Calculated properties

According to DFT (r2SCAN), an O atom (neighbours Ga at 2.01 Å (which has 5 O), In at 2.15 Å (7 O), In at 2.16 Å (5 O), In at 2.49 Å (4 O); 4.29 Å from the defect) at an O vacancy holding one H (charge 0; as H on metal; the missing O was bonded to 1 In, 1 Ga and 1 Zn; nearest metals Ga at 1.7 Å, Zn at 2.2 Å, In at 2.3 Å, Ga at 2.8 Å and Ga at 3.3 Å) in low-density amorphous InGaZnO4 (5.53 g/cm³) (remark: not checked against measurements; a learned potential made the glass; it may ionize in a larger cell; this form is never the stable one in HSE06) has an isotropic ¹⁷O hyperfine coupling of -80.0 MHz, a principal ¹⁷O hyperfine value (smallest in size) of -73.0 MHz, a principal ¹⁷O hyperfine value (middle in size) of -73.0 MHz and a principal ¹⁷O hyperfine value (largest in size) of -93.0 MHz. At the HSE06 on r2SCAN geometries level, an O atom (neighbours Ga at 1.87 Å (which has 4 O), Zn at 1.90 Å (3 O), In at 2.25 Å (6 O); 3.27 Å from the defect) at an O vacancy holding one H (charge 0; as H on metal; the missing O was bonded to 1 In, 1 Ga and 2 Zn; nearest metals In at 1.6 Å, Zn at 2.3 Å, Zn at 2.4 Å, Ga at 2.4 Å and Ga at 3.5 Å) in a-In–Ga–Zn–O with cation ratio In:Ga:Zn = 1:1:2 (remark: not checked against measurements; a learned potential made the glass; this form is never the stable one in HSE06) shows an isotropic ¹⁷O hyperfine coupling of -25.7 MHz, a principal ¹⁷O hyperfine value (smallest in size) of -14.2 MHz, a principal ¹⁷O hyperfine value (middle in size) of -14.3 MHz and a principal ¹⁷O hyperfine value (largest in size) of -48.5 MHz. According to LAK on r2SCAN geometries, an O atom (neighbours Ga at 1.83 Å (which has 3 O), In at 2.16 Å (5 O), In at 2.20 Å (6 O); 4.43 Å from the defect) at an O vacancy holding one H (charge 0; as H on metal; the missing O was bonded to 3 In; nearest metals In at 1.9 Å, In at 2.3 Å, In at 2.8 Å, In at 3.1 Å and Ga at 3.1 Å) in a-In–Ga–Zn–O with cation ratio In:Ga:Zn = 4:1:1 (remark: not checked against measurements; a learned potential made the glass; the structure isn't a minimum in HSE06; this form is never the stable one in HSE06) has an isotropic ¹⁷O hyperfine coupling of -50.6 MHz, a principal ¹⁷O hyperfine value (smallest in size) of -35.5 MHz, a principal ¹⁷O hyperfine value (middle in size) of -36.0 MHz and a principal ¹⁷O hyperfine value (largest in size) of -80.3 MHz. At the LAK on r2SCAN geometries level, an O atom (neighbours Zn at 1.90 Å (which has 4 O), Zn at 1.95 Å (4 O), In at 2.00 Å (4 O); 2.76 Å from the defect) at an O vacancy holding one H (charge 0; as H on metal; the missing O was bonded to 3 In; nearest metals In at 2.0 Å, In at 2.0 Å, In at 2.3 Å, Zn at 2.8 Å and Zn at 3.0 Å) in a-In–Ga–Zn–O with cation ratio In:Ga:Zn = 4:2:3 (remark: not checked against measurements; a learned potential made the glass; it may ionize in a larger cell; this form is never the stable one in HSE06) shows an isotropic ¹⁷O hyperfine coupling of -31.9 MHz, a principal ¹⁷O hyperfine value (smallest in size) of -18.7 MHz, a principal ¹⁷O hyperfine value (middle in size) of -18.8 MHz and a principal ¹⁷O hyperfine value (largest in size) of -58.1 MHz. According to LAK on r2SCAN geometries, an O atom (neighbours Zn at 1.95 Å (which has 5 O), In at 2.04 Å (5 O), In at 2.10 Å (4 O); 2.86 Å from the defect) at an O vacancy holding one H (charge 0; as H on metal; the missing O was bonded to 2 In and 1 Zn; nearest metals Zn at 1.8 Å, In at 2.2 Å, In at 2.3 Å, Zn at 2.9 Å and Ga at 3.5 Å) in a-In–Ga–Zn–O with cation ratio In:Ga:Zn = 2:1:2 (remark: not checked against measurements; a learned potential made the glass; it may ionize in a larger cell; this form is never the stable one in HSE06) has an isotropic ¹⁷O hyperfine coupling of -68.7 MHz, a principal ¹⁷O hyperfine value (smallest in size) of -54.6 MHz, a principal ¹⁷O hyperfine value (middle in size) of -55.2 MHz and a principal ¹⁷O hyperfine value (largest in size) of -96.2 MHz. At the LAK on r2SCAN geometries level, an O atom (neighbours Ga at 1.88 Å (which has 3 O), Ga at 1.90 Å (4 O), Ga at 1.95 Å (4 O); 2.96 Å from the defect) at an O vacancy with one H 2.2 Å away (charge 0; as H on metal; the missing O was bonded to 2 In and 1 Ga; the metals nearest to the vacant site are Ga at 1.7 Å, In at 2.0 Å, In at 2.4 Å, Ga at 3.4 Å and Zn at 3.5 Å) in amorphous In-Ga-Zn oxide (In:Ga:Zn = 3:1:2) (remark: not checked against measurements; a learned potential made the glass; this form is never the stable one in HSE06) shows an isotropic ¹⁷O hyperfine coupling of -47.7 MHz, a principal ¹⁷O hyperfine value (smallest in size) of -38.7 MHz, a principal ¹⁷O hyperfine value (middle in size) of -39.2 MHz and a principal ¹⁷O hyperfine value (largest in size) of -65.1 MHz. According to DFT (r2SCAN), an O atom (neighbours Zn at 1.93 Å (which has 3 O), In at 2.07 Å (4 O), In at 2.14 Å (6 O); 2.59 Å from the defect) at an O vacancy with one H 2.0 Å away (charge 0; as H on metal; the missing O was bonded to 1 In, 1 Ga and 1 Zn; the metals nearest to the vacant site are Ga at 1.7 Å, In at 2.3 Å, Zn at 2.6 Å, Zn at 2.9 Å and Ga at 3.4 Å) in amorphous In-Ga-Zn oxide (In:Ga:Zn = 2:1:1) (remark: not checked against measurements; a learned potential made the glass; this form is never the stable one in HSE06) has an isotropic ¹⁷O hyperfine coupling of -19.0 MHz, a principal ¹⁷O hyperfine value (smallest in size) of -7.2 MHz, a principal ¹⁷O hyperfine value (middle in size) of -7.9 MHz and a principal ¹⁷O hyperfine value (largest in size) of -42.0 MHz. According to DFT (r2SCAN), an O atom (neighbours Zn at 2.02 Å (which has 4 O), In at 2.05 Å (4 O), In at 2.07 Å (4 O); 2.67 Å from the defect) at an O vacancy (charge +1; the missing O was bonded to 2 In and 2 Zn; nearest metals Zn at 2.1 Å, In at 2.1 Å, Zn at 2.2 Å, In at 2.3 Å and Ga at 3.7 Å) in a-In–Ga–Zn–O with cation ratio In:Ga:Zn = 5:1:6 (remark: not checked against measurements; a learned potential made the glass; the structure isn't a minimum in HSE06; it may ionize in a larger cell; this form is never the stable one in HSE06) has an isotropic ¹⁷O hyperfine coupling of -89.0 MHz, a principal ¹⁷O hyperfine value (smallest in size) of -71.0 MHz, a principal ¹⁷O hyperfine value (middle in size) of -72.0 MHz and a principal ¹⁷O hyperfine value (largest in size) of -126 MHz. According to LAK on r2SCAN geometries, an O atom (neighbours Ga at 1.92 Å (which has 4 O), Ga at 2.00 Å (4 O), Ga at 2.05 Å (5 O), Zn at 2.20 Å (4 O); 2.88 Å from the defect) at an O vacancy (charge +1; the missing O was bonded to 3 Ga; nearest metals Ga at 1.6 Å, Ga at 2.1 Å, Ga at 2.2 Å, Ga at 3.1 Å and Zn at 3.3 Å) in non-crystalline Ga-Zn oxide of metal composition Ga:Zn = 2:1 (remark: not checked against measurements; a learned potential made the glass; this form is never the stable one in HSE06) has an isotropic ¹⁷O hyperfine coupling of -34.0 MHz, a principal ¹⁷O hyperfine value (smallest in size) of -24.5 MHz, a principal ¹⁷O hyperfine value (middle in size) of -24.7 MHz and a principal ¹⁷O hyperfine value (largest in size) of -52.9 MHz. According to DFT (r2SCAN), an O atom (neighbours Ga at 1.93 Å (which has 4 O), Ga at 1.96 Å (3 O), Ga at 2.05 Å (4 O), In at 2.31 Å (5 O); 3.44 Å from the defect) at an O vacancy holding one H (charge 0; as H on metal; the missing O was bonded to 2 In and 2 Ga; nearest metals Ga at 1.7 Å, Ga at 2.3 Å, In at 2.4 Å, In at 2.6 Å and Ga at 3.6 Å) in non-crystalline In-Ga oxide of metal composition In:Ga = 1:2 (remark: not checked against measurements; a learned potential made the glass; it may ionize in a larger cell; this form is never the stable one in HSE06) has an isotropic ¹⁷O hyperfine coupling of -90.0 MHz, a principal ¹⁷O hyperfine value (smallest in size) of -81.0 MHz, a principal ¹⁷O hyperfine value (middle in size) of -81.0 MHz and a principal ¹⁷O hyperfine value (largest in size) of -108 MHz. At the DFT (r2SCAN) level, an O atom (neighbours Ga at 1.91 Å (which has 3 O), In at 2.10 Å (5 O), In at 2.14 Å (6 O); 2.6 Å from the defect) at an O vacancy with one H 2.2 Å away (charge 0; as H on metal; the missing O was bonded to 3 Ga; the metals nearest to the vacant site are Ga at 1.6 Å, Ga at 1.7 Å, Ga at 2.4 Å, Ga at 3.7 Å and Ga at 3.7 Å) in amorphous In-Ga-Zn oxide (In:Ga:Zn = 1:4:1) (remark: not checked against measurements; a learned potential made the glass; this form is never the stable one in HSE06) shows an isotropic ¹⁷O hyperfine coupling of 2.3 MHz, a principal ¹⁷O hyperfine value (smallest in size) of 6.2 MHz, a principal ¹⁷O hyperfine value (middle in size) of -7.2 MHz and a principal ¹⁷O hyperfine value (largest in size) of 8.0 MHz. According to HSE06 on r2SCAN geometries, an O atom (neighbours Ga at 1.86 Å (which has 4 O), Zn at 1.97 Å (4 O), In at 2.19 Å (5 O), In at 2.35 Å (6 O); 3.06 Å from the defect) at an O vacancy with one H 2.4 Å away (charge 0; as H on metal; the missing O was bonded to 2 In, 1 Ga and 1 Zn; the metals nearest to the vacant site are In at 2.0 Å, In at 2.0 Å, In at 2.6 Å, In at 3.3 Å and Ga at 3.5 Å) in a-In–Ga–Zn–O with cation ratio In:Ga:Zn = 5:1:3 (remark: not checked against measurements; a learned potential made the glass; the structure isn't a minimum in HSE06; it may ionize in a larger cell; this form is never the stable one in HSE06) has an isotropic ¹⁷O hyperfine coupling of -44.0 MHz, a principal ¹⁷O hyperfine value (smallest in size) of -35.8 MHz, a principal ¹⁷O hyperfine value (middle in size) of -35.8 MHz and a principal ¹⁷O hyperfine value (largest in size) of -60.3 MHz. At the DFT (r2SCAN) level, an O atom (neighbours Ga at 2.01 Å (which has 5 O), Zn at 2.04 Å (4 O), In at 2.20 Å (4 O), In at 2.20 Å (5 O); 3.93 Å from the defect) at an O vacancy holding one H (charge 0; as H on metal; the missing O was bonded to 1 In and 2 Ga; nearest metals Ga at 1.8 Å, Ga at 2.0 Å, In at 2.4 Å, Zn at 3.3 Å and In at 3.6 Å) in a-In–Ga–Zn–O with cation ratio In:Ga:Zn = 1:3:2 (remark: not checked against measurements; a learned potential made the glass; this form is never the stable one in HSE06) shows an isotropic ¹⁷O hyperfine coupling of -126 MHz, a principal ¹⁷O hyperfine value (smallest in size) of -106 MHz, a principal ¹⁷O hyperfine value (middle in size) of -106 MHz and a principal ¹⁷O hyperfine value (largest in size) of -165 MHz. At the DFT (r2SCAN) level, an O atom (neighbours Ga at 1.85 Å (which has 4 O), Ga at 1.93 Å (5 O), Ga at 1.99 Å (4 O); 2.76 Å from the defect) at an O vacancy holding one H (charge 0; as H on metal; the missing O was bonded to 3 Ga; nearest metals Ga at 1.8 Å, Ga at 2.1 Å, Ga at 2.1 Å, In at 3.2 Å and Ga at 3.4 Å) in non-crystalline In-Ga oxide of metal composition In:Ga = 1:5 (remark: not checked against measurements; a learned potential made the glass; it may ionize in a larger cell; this form is never the stable one in HSE06) shows an isotropic ¹⁷O hyperfine coupling of -79.2 MHz, a principal ¹⁷O hyperfine value (smallest in size) of -73.4 MHz, a principal ¹⁷O hyperfine value (middle in size) of -74.0 MHz and a principal ¹⁷O hyperfine value (largest in size) of -90.2 MHz. At the DFT (r2SCAN) level, an O atom (neighbours Zn at 1.91 Å (which has 4 O), Zn at 1.96 Å (4 O), In at 2.03 Å (2 O); 3.4 Å from the defect) at an O vacancy holding one H (charge 0; as H on metal; the missing O was bonded to 1 In and 2 Zn; nearest metals Zn at 1.8 Å, Zn at 1.9 Å, In at 2.5 Å, Zn at 2.8 Å and In at 3.0 Å) in amorphous In-Ga-Zn oxide (In:Ga:Zn = 1:1:4) (remark: not checked against measurements; a learned potential made the glass; this form is never the stable one in HSE06) shows an isotropic ¹⁷O hyperfine coupling of -38.9 MHz, a principal ¹⁷O hyperfine value (smallest in size) of -19.4 MHz, a principal ¹⁷O hyperfine value (middle in size) of -19.6 MHz and a principal ¹⁷O hyperfine value (largest in size) of -77.8 MHz.